First-principles data

1. hexagonal LaNi₄Cu [P6̄m2], +1.5% uniaxial deformation along [0001]: SCAN density of states within about 0.2 eV of the Fermi energy 0.748 states/eV per atom, spin polarization near the Fermi level -54.16 %, largest on-site spin moment 0.298 Bohr magnetons
2. zinc-blende gallium(III) phosphide: GW (G0W0@PBE) computed band gap 2.21 eV [measured: band gap 2.26 eV (cubic, 300 K)]
3. Cd4SeTe3 [P3m1], -2% biaxial strain in the (0001) plane: r²SCAN computed min. direct gap 0.756 eV
4. trigonal ordered In₀.₅Al₀.₅N [P3m1], -3% uniaxial deformation along [0001]: GGA-PBEsol lattice parameter a 3.335 Å, lattice parameter c 5.285 Å, crystallographic density D_x 5.538 g/cc, mean nearest-neighbour distance 1.942 Å, shortest N–neighbor distance in the first coordination shell 1.848 Å, distance from N to its farthest first-shell neighbor 2.152 Å
5. hexagonal CrNbVN₃ [P6̄]: GGA-PBE cell volume per atom 10.1 A^3/atom
6. GeSiO4 [Cmmm]: LDA electron effective mass 0.36 m_0
7. B2 TiCu [Pm3̄m], relaxed from P4/mmm: AM05 (remark: doubtful: it includes the strain energy of another functional's geometry) energy relative to the P3m1 phase -130.2 meV/atom
8. hexagonal Au₂AgSn [P6̄m2]: SevenNet-l3i5 (machine-learned potential) Voigt–Reuss–Hill shear modulus 7.11 GPa, polycrystalline Young's modulus (Hill) 20.63 GPa, elastic stiffness c11 72.49 GPa, elastic stiffness c12 71.48 GPa, elastic stiffness c13 59.43 GPa, elastic stiffness c33 124.8 GPa
9. hexagonal YMg₃Si₂ [P6/mmm], under 0.5 GPa: GGA-PBE cell volume per atom 20.6 A^3/atom
10. monoclinic Ni₃Cu₃Sn₂ [Pm], under 9 GPa: revPBE cell volume per atom 13.2 A^3/atom
11. orthorhombic Sn₃MgO₄ [Amm2]: LAK computed band gap 1.26 eV
12. trigonal InGa₅N₆ [P3m1]: WC computed band gap 0.91 eV